Computed values

formula & system & functional & average interatomic distance in the bonds that stretch [angstrom] \\
\hline
(101) surface of α-cristobalite SiO$_2$ with 4.9 Q³ silanols/nm² & band of the O-H stretch of weakly hydrogen-bonded OH bonded to Si (the higher in wavenumber of 2 such; 2 modes per cell) at the reacting site before the step O-H* + Ir(EtCp)(cod) → O-Ir(cod)* + EtCpH (cod = 1,5-cyclooctadiene), lateral cell size 1.6 nm² & PBEsol & 0.979 \\